First-principles data

When Cu2SnSeS2 [#9] is calculated with r2SCAN, the bulk modulus is 70 GPa.
When Rb3TaTe4 [#217] is calculated with DSH, the calculated band gap is 2.7 eV.